First-principles data

Task: estimate the MACE-MPA-0 (machine-learned potential) result for Ca2HgSi (Fm-3m) (remark: without LO-TO splitting).
Answer: highest zone-center phonon 179 cm-1

Task: estimate the r2SCAN result for Nb2FePtSn2 (I-42d) (+1.5% equibiaxial strain in (100)) (remark: without LO-TO splitting).
Answer: highest zone-center phonon 263 cm-1

Task: estimate the HSE06 result for Ta2Si (I4/mcm) (-1.5% equibiaxial strain in (001)) (remark: without LO-TO splitting).
Answer: highest zone-center phonon 441 cm-1

Task: estimate the r2SCAN result for GaNbO4 (I41md) (remark: without LO-TO splitting).
Answer: highest zone-center phonon 843 cm-1

Task: estimate the HSE06 result for Mn2AlGe (I4mm) (remark: without LO-TO splitting).
Answer: highest zone-center phonon 478 cm-1

Q: What does r2SCAN give for PbGe3Si2N8 (R-3m) (remark: without LO-TO splitting)?
A: The highest zone-center phonon is 837 cm-1.

Task: estimate the r2SCAN result for Ba5In (P4/mmm) (-1.2% equibiaxial strain in (100)) (remark: without LO-TO splitting).
Answer: highest zone-center phonon 86 cm-1

Task: estimate the r2SCAN result for Ti6HfTa2In3 (Cmmm) (remark: without LO-TO splitting).
Answer: highest zone-center phonon 246 cm-1

Task: estimate the PBEsol result for Ag2HgGeSe3Te (Cm) (at 2 GPa) (remark: without LO-TO splitting).
Answer: highest zone-center phonon 276 cm-1

Q: What does r2SCAN give for TaNbPd10 (C2/m) (remark: without LO-TO splitting)?
A: The highest zone-center phonon is 224 cm-1.

Task: estimate the PET-OMat-S (machine-learned potential) result for Y4PNS2 (P2/m) (remark: without LO-TO splitting).
Answer: highest zone-center phonon 360 cm-1

Q: What does HSE12s give for MgAg2Cu (I4/mmm) (remark: without LO-TO splitting)?
A: The highest zone-center phonon is 244 cm-1.

Task: estimate the r2SCAN result for Pt2P3N (P21) (uniaxial [010] strain of -4.5%) (remark: without LO-TO splitting).
Answer: highest zone-center phonon 747 cm-1

Task: estimate the PBEsol result for PbHgSnS3 (P3m1) (remark: without LO-TO splitting).
Answer: highest zone-center phonon 227 cm-1

Task: estimate the PBEsol result for InAl4AsSb4 (R3m) (uniaxial [11-20] strain of +0.75%) (remark: without LO-TO splitting).
Answer: highest zone-center phonon 347 cm-1

Q: What does HSE06 give for MgIn2SnAs4 (I-42m) (remark: without LO-TO splitting)?
A: The highest zone-center phonon is 289 cm-1.